r2SCAN meta-GGA predicts that V(Si)-C(i) in titanium disilicide in Fddd (a < b < c axis setting) (remark: not checked against measurements) has a formation energy relative to that of C on Si's site of -0.18 eV, a relative formation energy of C (most stable site = 0) under extreme Ti-rich conditions, at which a native defect forms at no energy cost of 0.22 eV, a relative formation energy of C (most stable site = 0) under extreme Si-rich conditions, at which a native defect forms at no energy cost of 2.18 eV and an E_f − E_f,min for C sites at mid-range chemical potentials of 1.13 eV.